Simulation summary

the aqueous cleavage of the Si-P bond of SiF3-PH2 (a cluster model of phosphorus-doped silicon) by water, 3 further explicit waters, in pure water, associative path / LC-ωPBE-D3(BJ)/SMD//B3LYP-D4 (remark: this method missed its lab check) / Gibbs energy of activation at 25 °C taken as the largest increase from the reactants or any preceding minimum: 31.7 kJ/mol / log10(k_Eyring/s⁻¹) per bond at 25 °C in pure water: 7.2
reaction of Si(OH)F2-OH with the HF2⁻ ion in water that breaks the Si-O bond, microsolvated by 3 extra waters, 1 mol/L etchant, associative route / PBE0-D3(BJ)/SMD//B3LYP-D4 (remark: this method missed its lab check) / Gibbs energy of activation at 25 °C taken as the largest increase from the reactants or any preceding minimum: 29.1 kJ/mol / log10(k_Eyring/s⁻¹) per bond at 25 °C with 1 mol/L etchant: 7.7
the aqueous cleavage of the Ge-S bond of GeH2(OH)-SGeH3 (a cluster model of GeS2) by water, 3 further explicit waters, in pure water, an alternative to the lowest path found, associative path / ωB97M-V/SMD//B3LYP-D4 (remark: this method missed its lab check; rough, as a constrained structure stands in for a saddle) / Gibbs energy of activation at 25 °C taken as the largest increase from the reactants or any preceding minimum: 95.1 kJ/mol
F⁻-mediated splitting of SiH2(GeH3)-OH (SiGe model cluster) at its Si–O bond under aqueous conditions, microsolvated by 3 extra waters, 1 mol/L etchant, associative route / DLPNO-CCSD(T)/CBS//B3LYP-D4 plus ωB97M-V/SMD solvation (remark: this method missed its lab check; rough, as its top isn't a saddle) / Gibbs energy of activation at 25 °C taken as the largest increase from the reactants or any preceding minimum: 84.7 kJ/mol / log10(k_Eyring/s⁻¹) per bond at 25 °C with 1 mol/L etchant: -2.0
aqueous cleavage of the Si-H bond in SiH(NH2)2-H (cluster model of H-rich nitride or polysilazane) by HF2⁻, extra explicit H2O: 3, etchant: 1 M, path: second alternative to the lowest found, mechanism: associative / ωB97M-V/SMD//B3LYP-D4 (remark: this method missed its lab check) / Gibbs energy of activation at 25 °C taken as the largest increase from the reactants or any preceding minimum: 106.3 kJ/mol
breaking of the Ga-O bond in [Ga(OH)3-OSi(OH)3]⁻ (a model cluster for gallium silicate) by HF in aqueous solution, 3 addl. explicit H2O, 1 M etchant, alt. path (not lowest found), ligand association at the metal first / ωB97M-V/C-PCM//B3LYP-D4 (remark: this method missed its lab check; the metal has fewer neighbors than in many solids, so may react far more easily than its film; the metal may hold too few waters; ωB97M-V's barriers on metals are below measured ones; forms with a further bridge, which can be much lower, were left out) / Gibbs energy of activation at 25 °C taken as the largest increase from the reactants or any preceding minimum: 58.2 kJ/mol
Si–O bond cleavage in Si(GeH3)3-OH (a cluster model of SiGe) by HF together with H3O⁺ in aqueous solution, 1 M pre-complexed etchant, +3 explicit H2O, associative route / ωB97M-V/SMD//B3LYP-D4 (remark: this method missed its lab check; rough, as its top isn't a saddle) / Gibbs energy of activation at 25 °C taken as the largest increase from the reactants or any preceding minimum: 39.6 kJ/mol / base-10 logarithm of the per-bond Eyring rate in s⁻¹ at 25 °C and a pre-associated etchant concentration of 1 mol L⁻¹: 5.9
aqueous cleavage of the Ga-O bond of Ga(OH)2(H2O)-OSn(OH)3 (a cluster model of an oxide of In, Ga, Zn or Sn, such as IGZO or ITO) by H2O2 (keeping its O-O bond), explicit solvation by 3 further H2O, 1 mol dm⁻³ etchant, mechanism in which the metal first coordinates the new ligand / ωB97M-V/C-PCM//B3LYP-D4 (remark: this method missed its lab check; the metal has fewer neighbors than in many solids, so may react far more easily than its film; the metal may hold too few waters; ωB97M-V's barriers on metals are below measured ones; forms with a further bridge, which can be much lower, were left out) / Gibbs energy of activation at 25 °C taken as the largest increase from the reactants or any preceding minimum: 54.0 kJ/mol / log10(k_Eyring/s⁻¹) per bond at 25 °C with 1 mol/L etchant: 3.3